DFT results

Q: What does DFT-r2SCAN give for Li<sub>2</sub>ClF(1 1 0) in P4/mmm, tetragonal (slab thickness = 21.2 Å)?
A: The ionization potential (IP) is 7.87 eV.

Task: estimate the DFT-HSE06 result for wurtzite indium antimonide(11-20) (slab thickness = 9.4 Å).
Answer: ionization potential (IP) 5.14 eV
Experiment gives InSb (F-43m) an ionisation energy of 4.77 eV (photothreshold).

Q: What does PBE+D3(BJ) give for a (0 0 1)-oriented surface of MgO (magnesium oxide) in Fm-3m, cubic (slab thickness = 8.5 Å)?
A: The ionization potential (IP) is 5.25 eV.
Measurements on MgO (Fm-3m) find an ionisation energy of 9.1 eV (UPS).

Q: What does DFT-PBE give for CsTlClBr(1 1 0) in P4mm, tetragonal (slab thickness = 10.3 Å)?
A: The ionization potential (IP) is 5.20 eV.

Task: estimate the DFT (LDA) result for the (11-20) surface of InAl2P3 in P3m1 (8.0 Å film).
Answer: ionization potential (IP) 5.77 eV

Q: What does DFT (LDA) give for the (100) surface of In5As4Sb in I-4m2 (4.4 Å film)?
A: The ionization potential (IP) is 4.97 eV.

Task: estimate the WC result for Cd<sub>2</sub>ZnSeTe<sub>2</sub>(11-20) in P3m1, trigonal (slab thickness = 4.4 Å).
Answer: ionization potential (IP) 5.47 eV

Q: What does LDA+U give for Li<sub>2</sub>MnO<sub>2</sub>F(0 1 0) in Cc, monoclinic (slab thickness = 13.1 Å)?
A: The ionization potential (IP) is 4.83 eV.

Q: What does DFT-r2SCAN give for a two-dimensional structure of HfZrS<sub>3</sub>Se?
A: The ionization potential (IP) is 6.22 eV.

Q: What does PW91 give for Pb<sub>2</sub>CdS<sub>2</sub>Se(10-10) in P-3m1, trigonal (slab thickness = 10.7 Å)?
A: The ionization potential (IP) is 4.97 eV.

Task: estimate the DFT-PBE result for α-cristobalite germanium dioxide(1 0 0) in P4<sub>1</sub>2<sub>1</sub>2, tetragonal (slab thickness = 7.5 Å).
Answer: ionization potential (IP) 7.28 eV

Task: estimate the DFT-r2SCAN result for a (1 0 0)-oriented surface of GaNbO<sub>4</sub> (gallium niobate) in I-4m2, tetragonal (slab thickness = 3.8 Å).
Answer: ionization potential (IP) 8.17 eV